DFT results

Task: estimate the HSE06 ΔSCF on r2SCAN+rVV10 geometries result for an S atom (bonded to H and C, and to Ge of the surface) of intact adsorbed MeSH on adsorbate-free Ge(100) with buckled Ge-Ge dimers in a p(2×2) arrangement (at a coverage of 0.78/nm²) (remark: its lab check passed, but had no case like this; less sure, as electrons probably drifted into a level that the hole pulls down).
Answer: E_B(S 2p3/2) (adsorbate-free surface E_vac = 0, calibrated to one experimental line) 169.08 eV

Task: estimate the HSE06 ΔSCF on r2SCAN+rVV10 geometries result for a surface S atom (bonded to H and 3 Zn; donating an H bond to Br; 0.2 Å below the adsorbate-free surface's top heavy atom) beside reacted HBr (split into Br (on Zn) and H (on S)) on bare zinc-blende ZnS(110) (at a coverage of 0.82/nm²) (remark: its lab check passed, but had no case like this; other products may be lower).
Answer: E_B(S 2p3/2) (adsorbate-free surface E_vac = 0, calibrated to one experimental line) 168.10 eV and S 2p3/2 core-level shift with respect to the substrate line 1.04 eV

Task: estimate the HSE06 ΔSCF on r2SCAN+rVV10 geometries result for an S atom (bonded to 2 H, and to In of the surface) of intact adsorbed H2S on InP(110) (clean surface) (at a coverage of 0.68/nm²) (remark: its lab check passed, but had no case like this).
Answer: E_B(S 2p3/2) (adsorbate-free surface E_vac = 0, calibrated to one experimental line) 168.43 eV

Task: estimate the r2SCAN ΔSCF on r2SCAN+rVV10 geometries result for an S atom (in SH; bonded to H, and to 2 Ti of the surface) of the adsorbed product of the step H2S → SH* + H* (H2S dissociates at a bond to H) on bare TiN(100) (coverage 0.86 per nm²) (remark: its lab check passed, but had no case like this; the product may have lower forms).
Answer: S 2p3/2 core-level binding energy (CLBE, Fermi-level reference, aligned to one measured peak) 161.82 eV